monoclinic O₂Zr [P2₁/c], complex formed by a Sc-for-Zr substitution and a Cl-for-O substitution (ScZr–ClO), charge -1, spin 1/2, on the O site with 3 Zr at a mean 2.09 Å, about C1 symmetry, nucleus: Zr with 7 O at 2.05 to 2.30 Å, 3.29 Å from the atom with the most spin / HSE06 / Voronoi atomic spin population ρ 0.026 electrons / l = 0 projected spin population in the atom's PAW sphere 0.002 electrons / d contribution to the site's PAW-sphere spin magnetisation 0.017 electrons
hydrogenated amorphous silicon carbide (SiC:H) with 42% H (modelled as Si40C44H60), reaction Si-CH3 + H2S → Si-SH + CH4 of one molecule with one Si-CH3 bond, at one 1.85 Å bond picked for a low transition state, with the attacked Si bonded to 4 C, and the leaving C to 3 H and 1 Si at angles of 105°, 111° and 116° to the bond / r2SCAN+rVV10 (remark: the glass is a bond-switching model) / zero-point vibrational energy correction for the pre-reactive complex with respect to the separated molecule and glass 0.09 eV / zero-point energy correction to the transition-state energy relative to the free gas and the empty glass 0.05 eV / zero-point contribution to the reaction energy (referenced to the isolated molecule and the empty glass, by-product in the gas phase) 0.07 eV